Compound & Method & Remark & Cu_Al–V_Al pair migration barrier along [11-1] [eV] & Barrier to copper migration by an interstitial or interstitialcy mechanism along [1-10] [eV] & Barrier to copper migration by an interstitial or interstitialcy mechanism along [11-1] [eV] \\
\hline
Cu GB diffusion in fcc Al (along the Σ3(112)[1-10] STGB) & PBEsol & the same calculation in r2SCAN missed its lab check & 1.10 & 0.63 & 1.26 \\